outward diffusion of H at the Ru(10-11) surface, the most weakly bound atom of an adsorbed layer of 10.6 H atoms/nm² (7 per cell), with the others left on the surface, from its most stable site up to 2.15 Å deep to that on the surface, no tunneling by r2SCAN+rVV10 + harmonic transition-state theory on rescaled rev-vdW-DF2 geometries and vibrations (remark: not checked against measurements; the saddle leads to a state with another adatom moved) -> common logarithm of the first-order rate constant (s⁻¹) at 200 °C 9.9, common logarithm of the first-order rate constant (s⁻¹) at 300 °C 10.5, common logarithm of the first-order rate constant (s⁻¹) at 400 °C 10.9